Simulation summary

amorphous germanium-arsenic-selenium (8 at.% Ge, 12 at.% As and 80 at.% Se)
functional: r2SCAN+rVV10
remark: a learned potential made the glass
density (d): 4.266 g/cm^3
Young modulus: 13.6 GPa
mean coordination number: 2.28
mean bond length: 2.388 Å
energy of formation ΔEf: -0.0168 eV/atom

a-Si₂₉.₅B₁₀.₉O₂₈N₃₁.₆
functional: r2SCAN+rVV10
remark: a learned potential made the glass
density (d): 2.508 g/cm^3
Young modulus: 131 GPa
mean cation coordination number: 3.72
mean bond length: 1.636 Å
energy of formation ΔEf: -1.77 eV/atom